[r2SCAN shifted to the HSE06 gap] PbMg(BO3)2 in R-3: onset of direct absorption at 1 per μm = 3.85 eV, theoretical onset above band gap = 0.27 eV, onset of direct absorption at 10 per μm = 4.37 eV, direct absorption at 589 nm = 0.00 per μm, efficiency of an ideal solar cell 0.5 μm thick by direct absorption = 0.1 %
[r2SCAN+U+rVV10 shifted to the HSE06 gap] KMnRhCl6 in P312: onset of direct absorption at 1 per μm = 3.38 eV, theoretical onset above band gap = 0.19 eV, onset of direct absorption at 10 per μm = 3.60 eV, direct absorption at 589 nm = 0.00 per μm, efficiency of an ideal solar cell 0.5 μm thick by direct absorption = 1.9 %
[r2SCAN+rVV10 shifted to the HSE06 gap] triclinic C4H8BF4N5 in No. 2: onset of direct absorption at 1 per μm = 5.24 eV, theoretical onset above band gap = 0.05 eV, onset of direct absorption at 10 per μm = 5.29 eV, direct absorption at 589 nm = 0.00 per μm, efficiency of an ideal solar cell 0.5 μm thick by direct absorption = 0.0 %
[r2SCAN shifted to the HSE06 gap] trigonal TcZnF6 in No. 163: onset of direct absorption at 1 per μm = 4.49 eV, theoretical onset above band gap = 0.10 eV, onset of direct absorption at 10 per μm = 6.54 eV, direct absorption at 589 nm = 0.00 per μm, efficiency of an ideal solar cell 0.5 μm thick by direct absorption = 0.0 %
[r2SCAN shifted to the HSE06 gap] tetragonal PtK3H5 in No. 127: onset of direct absorption at 1 per μm = 4.53 eV, theoretical onset above band gap = 0.37 eV, onset of direct absorption at 10 per μm = 4.65 eV, direct absorption at 589 nm = 0.00 per μm, efficiency of an ideal solar cell 0.5 μm thick by direct absorption = 0.0 %
[r2SCAN+rVV10 shifted to the HSE06 gap] Rb3SrCd2Br9 in P-3m1: onset of direct absorption at 1 per μm = 3.82 eV, theoretical onset above band gap = 0.41 eV, onset of direct absorption at 10 per μm = 4.82 eV, direct absorption at 589 nm = 0.00 per μm, efficiency of an ideal solar cell 0.5 μm thick by direct absorption = 0.3 %
[r2SCAN shifted to the HSE06 gap + spin-orbit coupling] TlHIBr in R3m: onset of direct absorption at 1 per μm = 3.69 eV, theoretical onset above band gap = 0.18 eV, onset of direct absorption at 10 per μm = 3.94 eV, direct absorption at 589 nm = 0.00 per μm, efficiency of an ideal solar cell 0.5 μm thick by direct absorption = 0.5 %
[r2SCAN+rVV10 shifted to the HSE06 gap] C3H5AgOS2 in P21/c: onset of direct absorption at 1 per μm = 2.90 eV, theoretical onset above band gap = 0.11 eV, onset of direct absorption at 10 per μm = 3.14 eV, direct absorption at 589 nm = 0.00 per μm, efficiency of an ideal solar cell 0.5 μm thick by direct absorption = 6.1 %